Calculated properties

the gas-phase ligand exchange VOCl3 + SiH2Cl2 → VH(O)Cl2 + SiHCl3; PBE0-D3(BJ)//ωB97X-D3(BJ) (remark: not checked against measurements); enthalpic barrier at 298 K from infinitely separated reactants along the singlet reaction path 85.5 kJ mol⁻¹
monoclinic HfO₂(-111) bearing 2.3 terminal OH and 2.3 bridging OH per nm² (hydroxylated), reaction O-H* + SiH2(NHtBu)2 → O-SiH2(NHtBu)* + tBuNH2 (first ligand exchange), 1.31 nm² cell; r²SCAN+rVV10 (remark: a more strongly bound state lies off this path; the gas binds more strongly elsewhere, from where a barrier would be higher; the saddle may be that of another motion); ZPE(TS) − ZPE(adsorbed reactants) 0.04 eV
gaseous Hf(NMe2)2(OEt), name: bis(dimethylamido)(ethoxo)hafnium; G0W0@ωB97X-D3(BJ)//ωB97X-D3(BJ) (remark: not checked against measurements); binding energy of occupied level 1 counted down from the HOMO, degenerate levels counted once 5.7 eV; binding energy of occupied level 2 counted down from the HOMO, degenerate levels counted once 8.1 eV; binding energy of occupied level 3 counted down from the HOMO, degenerate levels counted once 8.4 eV; binding energy of occupied level 4 counted down from the HOMO, degenerate levels counted once 10.1 eV; binding energy of occupied level 5 counted down from the HOMO, degenerate levels counted once 10.4 eV; binding energy of occupied level 6 counted down from the HOMO, degenerate levels counted once 11.3 eV
hydroxylated α-Al2O3(0001), with 15.3 bridging OH per nm², reaction O-H* + O-Si(SiCl3)Cl2* → (O)2Si(SiCl3)Cl* + HCl (later ligand exchange; following O-H* + Si2Cl6 → O-Si(SiCl3)Cl2* + HCl; the grafted Si is bonded to one O and two OH of the surface; SiCl3 = trichlorosilyl), 1.37 nm² cell; HSE06-D3(BJ)//r²SCAN+rVV10 (remark: not checked against measurements); energy of reaction to the separated products, best of the sites examined 0.72 eV
silicon-I, nearest-neighbor Bi_Si–Vac_Si pair, in its lowest form at each charge; hybrid DFT (HSE06) (remark: the spin is unsure); min eig(Pij), elastic dipole tensor, q = +1, EF − E_VBM = 0 (positive for expansion) -4.1 eV; intermediate principal component of the defect elastic dipole in charge state +1, Fermi energy at the valence-band maximum, positive for a defect that expands the host 2.1 eV; highest principal component of the elastic dipole tensor, P_max (charge state +1, Fermi level at the valence band maximum, positive for expansion of the host) 6.4 eV
m-zirconia, nearest-neighbor Si_Zr–Ti_Zr pair, charge +1, spin 1/2, about C1 symmetry, nucleus: Zr with 7 O at 2.04 to 2.28 Å, 2.18 Å from the atom with the most spin; r²SCAN on HSE06 geometries (remark: a lower, rearranged state exists; the isotropic part is numerically unsure by about 3 MHz; the isotropic part lacks core polarization; in a test radical the isotropic part was over 25% off the all-electron value); ⁹¹Zr isotropic hyperfine coupling constant 5.57 MHz
HfS2 (P-3m1) with N on 1.04% of the S sites (3.1×10²⁰ cm⁻³), bulk layered crystal, periodic array of neutral dopants, at the undoped r2SCAN+rVV10 lattice, no spin-orbit coupling; LAK on r²SCAN+rVV10 geometries (remark: the same calculation in HSE06 missed its lab check); optical mass for E ∥ c in the rigid-band model of the undoped crystal at matched hole density 0.360 m0; optical mass for E ⊥ c in the rigid-band model of the undoped crystal at matched hole density 2.45 m0
cubic indium oxide, point defect Te_O, net spin 0 μB at charge +6 and 1 μB at charge +5, in a metastable form at charge +6; DFT (r2SCAN) (remark: it has rearranged away from the named sites; a lower state was found; one charge is never the lowest (negative U); an unsure charge correction; one vibration describes it poorly; such values missed their lab check); mean number of phonons emitted (Huang–Rhys factor) on relaxing in charge state +6 from the charge +5 geometry 46; effective mode energy in charge state +6, one-dimensional +6/+5 configuration coordinate 27 meV; effective mode energy in charge state +5, one-dimensional +6/+5 configuration coordinate 24 meV
Mn at the coincidence interface of Cu(111) with Ta-terminated rock-salt TaN(111), substituting for Cu 1.1 Å from the interface plane, one solute atom per 0.72 nm², matched at 13:9 surface cells, rotated by 13.9°, TaN strained by -2.3% and -2.3%; DFT (r2SCAN) (remark: not checked against measurements; an idealized interface, with no sites tried inside the TaN; the partner has distorted); segregation energy relative to a substitutional site in bulk Cu (negative = favorable segregation) -0.08 eV
gaseous TaCpCl4, name: tetrachloro(cyclopentadienyl)tantalum; binary-encounter-Bethe (BEB) theory on G0W0 levels//ωB97X-D3(BJ) (remark: not checked against measurements); rate coefficient for ionization by electron impact (Maxwell–Boltzmann distribution, k_BT_e = 2 eV) 7.7e-16 m³/s; rate coefficient for ionization by electron impact (Maxwell–Boltzmann distribution, k_BT_e = 3 eV) 6.6e-15 m³/s; rate coefficient for ionization by electron impact (Maxwell–Boltzmann distribution, k_BT_e = 5 eV) 4.3e-14 m³/s; rate coefficient for ionization by electron impact (Maxwell–Boltzmann distribution, k_BT_e = 10 eV) 2.2e-13 m³/s
uncoated rutile-phase TiO₂(110), ordered monolayer of the sulfonic acid C10H5F17O3S (R-SO3H → RSO3* + H*, R = 1H,1H,2H,2H-perfluorodecyl, H* on a surface anion), 2.09 molecules per nm², 2 per cell; optB88-vdW on rev-vdW-DF2 geometries (remark: not checked against measurements; sensitive to the slab's thickness); ΔE_rxn per molecule (vs uncoated surface + gas, negative if favourable) -3.46 eV
wurtzite ZnS with Mg on 25% of the cation sites, stress-free, one quasi-random Zn36Mg12S48 cell; DFT (r2SCAN) (remark: not checked against measurements); longitudinal acoustic velocity along c (open circuit) 6.11 km s⁻¹
free-standing (-111) slab of monoclinic (P21/c) HfO₂ with 6 cation layers, with 2 H2O taken up on each face, doped with 2 Y for Hf and 1 O vacancy per 44 Å² cell, dopants in the second cation layer; PBEsol on r²SCAN+rVV10 geometries (remark: the same calculation in r2SCAN+rVV10 missed its lab check); segregation energy relative to the middle of the film (negative = favorable) -0.189 eV per Y
BiSbTe3 (P2/m), interstitial Ti, an ordered alloy; r²SCAN+rVV10 (remark: this charge state isn't settled); Bader charge of the Ti atom in charge state +2 1.32 e
α-cristobalite SiO2(101) with 4.9 single silanols per nm², band of the skeletal bend at CH bonded to two C and Mg (the lower in wavenumber of 2 such; 2 modes per cell) at the reacting site after the step O-SiMe3* + MgCp2 → O-Mg(C5H5)* + Si(C5H5)Me3 (earlier: SiMe3(NMe2) binds at O-H and loses NMe2 as HNMe2), 1.6 nm² cell; DFT (PBEsol) (remark: not checked against measurements; the product may have lower forms); infrared intensity per cell for polarization perpendicular to the surface 0.4 km/mol
amorphous In-Ga-Zn oxide (In:Ga:Zn = 1:3:2), Zn atom (bonded to 4 O; 3.97 Å from the defect) at interstitial H (charge -1; as H on metal; nearest metals In at 1.8 Å, In at 2.3 Å, Ga at 2.4 Å, Ga at 2.7 Å and Ga at 3.1 Å); LAK on r²SCAN geometries (remark: such values missed their lab check; a learned potential made the glass; usually not the lowest form at this charge; includes a lasting rearrangement of the glass); ⁶⁷Zn NQCC (C_Q) 22.4 MHz